Crystal	System	Theory	Remark	ΔEf of the most stable configuration among the sites, q = +1 [eV]	Formation energy at the most stable site in charge state -1 (hydride only at charge -1) [eV]
a-InGaZnO₄ with interstitial H	168-atom sample no. 7, Fermi level at the conduction band minimum, against ½H2	DD-PBE0	a learned potential made the glass; not checked against measurements	-0.63	0.25